DFT results

N12-SX gives a slab model of the (110) surface of MgLaNiAl (approximately 8 Å thick, indexed in the unit cell of the ordered structure) a D(E) averaged from about 0.2 eV below to about 0.2 eV above EF of 0.408 states/eV per atom.
r²SCAN predicts that DyTlSe₂ (No. 166) has a D(E) averaged from about 0.2 eV below to about 0.2 eV above EF of 0.794 states/eV per atom, an average Fermi velocity of 0.845 10⁵ m/s, a spin polarization ratio near the Fermi energy of -89.07 % and a largest single-site spin moment (m_max) of 4.725 Bohr magnetons.
r²SCAN+rVV10 gives the (100) facet of LaCoGeN (No. 129) (5.7 Å thick layer) a D(E) averaged from about 0.2 eV below to about 0.2 eV above EF of 0.471 states/eV per atom, a spin polarization ratio near the Fermi energy of -20.12 % and a largest single-site spin moment (m_max) of 1.612 Bohr magnetons.
HISS predicts that a slab model of the (0001) surface of Rh₂Ni₃ (parent-cubic {111} orientation, thickness of about 10 Å, with replacement of the outermost nickel by platinum) has a D(E) averaged from about 0.2 eV below to about 0.2 eV above EF of 0.525 states/eV per atom.
PBEsol gives the (100) facet of Mg₇Sn (No. 139) (4.5 Å thick layer) (remark: doubtful) a D(E) averaged from about 0.2 eV below to about 0.2 eV above EF of 0.634 states/eV per atom.
HISS gives La₃InGe (No. 69) a D(E) averaged from about 0.2 eV below to about 0.2 eV above EF of 0.596 states/eV per atom.
HSE06 predicts that the (001) facet of CaIn₃Bi₂ (No. 15) (4.5 Å thick layer) has a D(E) averaged from about 0.2 eV below to about 0.2 eV above EF of 0.420 states/eV per atom.
HSE06 predicts that Sr2In2Al (C2/m) has a D(E) averaged from about 0.2 eV below to about 0.2 eV above EF of 0.372 states/eV per atom.
r²SCAN+rVV10 predicts that a free-standing 2D crystal of TaWSe₄ (No. 51) (2-layer) has a D(E) averaged from about 0.2 eV below to about 0.2 eV above EF of 0.469 states/eV per atom.
LDA gives Al2Cu (P21/m) a D(E) averaged from about 0.2 eV below to about 0.2 eV above EF of 0.303 states/eV per atom.
LDA predicts that the (101) facet of CdCoOS (No. 129) (10.2 Å thick layer) has a D(E) averaged from about 0.2 eV below to about 0.2 eV above EF of 0.745 states/eV per atom, a spin polarization ratio near the Fermi energy of -59.74 % and a largest single-site spin moment (m_max) of 2.512 Bohr magnetons.
SG4 gives the (10-10) surface of Ti6GeSi2 (P-62m) (5.9 Å film) a D(E) averaged from about 0.2 eV below to about 0.2 eV above EF of 1.674 states/eV per atom.
PBEsol predicts that the (100) facet of EuGa₄ (No. 139) (6.5 Å thick layer) (remark: doubtful) has a D(E) averaged from about 0.2 eV below to about 0.2 eV above EF of 1.085 states/eV per atom and a spin polarization ratio near the Fermi energy of 47.80 %.
r²SCAN predicts that the (110) facet of Ti₄FePd₃ (No. 123) (6.0 Å thick layer) has a D(E) averaged from about 0.2 eV below to about 0.2 eV above EF of 0.899 states/eV per atom.
HSE12 predicts that Nb₆WPd (No. 139) has a D(E) averaged from about 0.2 eV below to about 0.2 eV above EF of 0.526 states/eV per atom.
r²SCAN predicts that the (100) facet of Co₃Pd (No. 139) (5.4 Å thick layer) has a D(E) averaged from about 0.2 eV below to about 0.2 eV above EF of 0.911 states/eV per atom, a spin polarization ratio near the Fermi energy of -69.85 % and a largest single-site spin moment (m_max) of 2.144 Bohr magnetons.
r²SCAN+SOC gives the (101) facet of Y₅CuGa₄ (No. 123) (13.7 Å thick layer) a D(E) averaged from about 0.2 eV below to about 0.2 eV above EF of 0.597 states/eV per atom.
PBEsol gives a slab model of the (100) surface of AuAg₄In (approximately 13 Å thick, indexed in the unit cell of the ordered structure) a D(E) averaged from about 0.2 eV below to about 0.2 eV above EF of 0.282 states/eV per atom.
HSE06 gives the (100) facet of RhPt₈Al₂ (No. 12) (13.3 Å thick layer) a D(E) averaged from about 0.2 eV below to about 0.2 eV above EF of 0.599 states/eV per atom.
HSE06 gives the (100) facet of V₁₀Mn (No. 12) (20.6 Å thick layer) a D(E) averaged from about 0.2 eV below to about 0.2 eV above EF of 1.010 states/eV per atom.
TM gives a sheet of WMo2ReSe8 (Pm) (1 layer) a D(E) averaged from about 0.2 eV below to about 0.2 eV above EF of 0.407 states/eV per atom.
vdW-DF3-opt2 gives the (001) facet of Ni₄CuSe₈ (No. 216) (4.9 Å thick layer) a D(E) averaged from about 0.2 eV below to about 0.2 eV above EF of 0.646 states/eV per atom.
PBEsol gives the (001) facet of orthorhombic bismuth ferrite (10.7 Å thick layer) (remark: not the ground state) a D(E) averaged from about 0.2 eV below to about 0.2 eV above EF of 0.454 states/eV per atom, a spin polarization ratio near the Fermi energy of -65.00 % and a largest single-site spin moment (m_max) of 2.912 Bohr magnetons.
r²SCAN+SOC gives the (111) facet of YbIn₃ (No. 221) (7.9 Å thick layer) a D(E) averaged from about 0.2 eV below to about 0.2 eV above EF of 2.224 states/eV per atom.